First-principles data

SiO2 (amorphous, 1.4 free OH/nm²), one impact of a neutral 50 eV Ar atom, incident at 55° from the normal, on a line that passes 1.36 Å from O 3.6 Å below the top and 1.60 Å from O 4.2 Å below the top, slab at 0 K by r2SCAN molecular dynamics (remark: not checked against measurements; a longer run might end differently; one trajectory, not a mean; a learned potential made the glass) → relaxed depth of the Ar that stays below the host's highest atom, negative above it 0.2 Å, distance from the Ar that stays to the nearest O atom (after relaxing) 3.50 Å, broken-bond count in the slab among the atoms that remain, after relaxation 4, number of bonds formed in the slab between the remaining atoms after relaxation 4